Calculated properties

Compound & System & Method & Remark & Eth (thermochemical, 0 K) [eV] \\
\hline
dipolar dissociation (DD) channel e⁻ + CoOCl → Cl⁻ + [CoO]⁺ + e⁻ (gas phase) & - & PBE0-D3(BJ)//ωB97X-D3(BJ) & not checked against measurements & 9.19 \\
gas-phase dissociative ionization e⁻ + TiCpH → TiCp + H⁺ + 2 e⁻ & - & B2GP-PLYP-D3(BJ)//ωB97X-D3(BJ) & not checked against measurements; a ground state's spin is unsure & 16.68 \\
gas-phase dissociative ionization e⁻ + Cu(CNMe) → Cu + CNMe⁺ + 2 e⁻ & CNMe: methyl isocyanide & CCSD(T)//ωB97X-D3(BJ) & not checked against measurements & 12.10 \\
reaction FeBr(CO)4(g) + e⁻ → FeBr(CO)3⁺(g) + CO(g) + 2e⁻ & - & ωB97M-V//ωB97X-D3(BJ) & not checked against measurements; far from the other functionals & 8.35 \\
gas-phase dissociative electron attachment e⁻ + c-C4H2F4 → C4H2F3 (SMILES F[C]1C=CC1(F)F) + F⁻ & parent molecule: 3,3,4,4-tetrafluorocyclobutene & CCSD(T)//ωB97X-D3(BJ) & not checked against measurements & 1.58 \\
the gas-phase dissociative electron attachment e⁻ + TeMe(SMe) → Te(SMe) + CH3⁻ & - & CCSD(T)//ωB97X-D3(BJ) & not checked against measurements & 2.08 \\
dissociative electron capture by gaseous GeH2(OH) to form the GeH2⁻ anion and neutral OH & - & PBE0-D3(BJ)//ωB97X-D3(BJ) & not checked against measurements & 2.00 \\
gas-phase dissociative electron attachment e⁻ + GeHMe2 → GeMe2⁻ + H & - & PBE0-D3(BJ)//ωB97X-D3(BJ) & not checked against measurements & 1.73 \\